a free-standing (111) film of 5 cation layers cut from monoclinic (P21/c) ZrO2, with 6 H2O taken up on each face per 49 Å² cell by one-shot HSE06 on r2SCAN+rVV10 orbitals and geometries (remark: not checked against measurements) => energy relative to the bulk monoclinic (P21/c) phase and free H2O at 0 K -136.4 meV per cation